DFT results

[PBEsol] Fr2Se in Fm-3m, (110) surface, 6.0 Å film: ionization energy = 2.96 eV
[r2SCAN] orthorhombic VCl2I in Amm2, neutral I_i defect, supercell of 32 atoms: mean density of states in a window of roughly ±0.4 eV centred on E_F = 0.416 states/eV per atom, spin polarisation in the vicinity of the Fermi level = 93.72 %, net μ_spin per cell = 15 μB, highest spin magnetic moment among all atomic sites = 1.913 μB
[vdW-DF-cx] trigonal Ba3FeSn2O9 in P-3m1, neutral O_i defect, 30-atom cell, μ_i = μ_i(pure element) (remark: doubtful: it includes the strain energy of another functional's geometry): formation energy = 1.52 eV
[PBEsol+DMFT] Co2PtAl3, thin film exposing the (110) face, about 8 Å thick, orientation given in the ordered crystal's axes, with gallium in place of the outermost aluminum: largest lasting magnetic moment of any d shell in the paramagnetic regime = 0.543 μB, max. d-shell μ_inst = 1.458 μB, quasiparticle mass renormalisation = 1.730
[PBEsol+D3(BJ)] CsRbBi2O5 in P1 (remark: doubtful: it includes the strain energy of another functional's geometry): ΔH_f = -1.30 eV/atom
[PET-OMat-S (machine-learned potential)] Pt12PdIn3 in P4/mmm, neutral Pd-on-In antisite (site 2 of 2), 32-atom cell, from the pure elements: formation energy = 1.39 eV
[MS1] NbCuAl in I4mm: mean density of states in a window of roughly ±0.2 eV centred on E_F = 0.410 states/eV per atom, average electron speed at the Fermi level = 5.003 10⁵ m/s
[HSE06] Ca2Sc2AlZn7 in Pm, far pair (remark: doubtful: the average over energy may be far from the value at the Fermi level itself, and can even change the other way): mean density of states in a window of roughly ±0.4 eV centred on E_F = 0.392 states/eV per atom
[HSEsol] orthorhombic Y4BSe3 in Cmmm: bulk modulus K = 86 GPa
[r2SCAN] Ru3B in Cmcm, (110) surface, 8.0 Å film: mean density of states in a window of roughly ±0.2 eV centred on E_F = 1.036 states/eV per atom
[WC] hexagonal close-packed Sn: mean density of states in a window of roughly ±0.2 eV centred on E_F = 0.523 states/eV per atom, average electron speed at the Fermi level = 12.11 10⁵ m/s
[r²SCAN+SOC] orthorhombic In4Ga2PAs5 in Pmm2, Sb_As defect (site 3 of 5), site fraction 1/10 (remark: doubtful: it includes the strain energy of another functional's geometry): ΔE_sub = 0.60 eV
[HSE06] trigonal V3Mo5N8 in P-3m1, B_N defect (next to 3 Mo and 3 V), site fraction 1/16: ΔE_sub = 1.40 eV
[PBEsol+DMFT] rhombohedral K2PbCr2O8 in R-3m, neutral Pb_i defect, supercell of 26 atoms: largest lasting magnetic moment of any d shell in the paramagnetic regime = 0.891 μB, max. d-shell μ_inst = 1.780 μB
[TASK] tetragonal Li4UO5 in I4/m, (1 1 0) surface plane, film thickness 18.9 Å: E_vac − E_CBM = 2.88 eV
[r²SCAN+rVV10] monoclinic Cr2Rh3Pt4 in C2/m (remark: not the ground state; doubtful): mean density of states in a window of roughly ±0.2 eV centred on E_F = 0.985 states/eV per atom, spin polarisation in the vicinity of the Fermi level = 34.64 %, highest spin magnetic moment among all atomic sites = 3.064 μB